compound	case	functional	remark	result
H adatom on Rh(211) already carrying 10.3 B atoms/nm²	1.07 nm² cell	optB88-vdW//rev-vdW-DF2	the same calculation in rev-vdW-DF2 missed its lab check on clean surfaces	formation energy relative to H2(g) -0.65 eV; weakening of adsorption relative to the clean surface (positive if weaker) -0.13 eV
amorphous In-Ga-Zn oxide (In:Ga:Zn = 2:1:2)	12 O atoms (those within 4 Å of the defect) at an O vacancy (charge +2; the missing O was bonded to 1 In, 1 Ga and 1 Zn; nearest metals Zn at 2.7 Å, Zn at 2.7 Å, Ga at 2.8 Å, In at 3.1 Å and Ga at 3.6 Å)	r2SCAN	not checked against measurements; a learned potential made the glass; includes a lasting rearrangement of the glass; without the cell's charged background, about 0.2 eV higher per unit of positive charge	average initial-state O 1s BE shift vs. the same atoms in the defect-free cell 0.07 eV
amorphous In-Ga-Zn-O (In:Ga:Zn = 10:1:1)	Ga atom (with a share of the trapped electrons; neighbours O at 1.84, 1.88 and 1.94 Å; nearest metal In at 2.90 Å; 1.72 Å from the defect) at an O vacancy (charge 0; the missing O was bonded to 3 In and 1 Ga; nearest metals Ga at 1.7 Å, In at 1.9 Å, In at 2.4 Å, In at 2.9 Å and In at 3.5 Å)	LAK ΔSCF on r²SCAN geometries	not checked against measurements; a learned potential made the glass	Ga 2p XPS binding energy shift vs. the mean over Ga atoms in the defect-free film -0.38 eV
amorphous In-Ga oxide (In:Ga = 2:1)	O atom (bonded to 2 In and 2 Ga; 3.75 Å from the defect) at an O vacancy holding two H (charge +2; as one H on metal and a hydroxyl; the missing O was bonded to 1 In and 2 Ga; nearest metals Ga at 1.8 Å, Ga at 2.0 Å, In at 2.6 Å, In at 3.3 Å and In at 3.3 Å)	HSE06 on r²SCAN geometries	such values missed their lab check; a learned potential made the glass; includes a lasting rearrangement of the glass	¹⁷O quadrupole coupling constant (C_Q) -3.07 MHz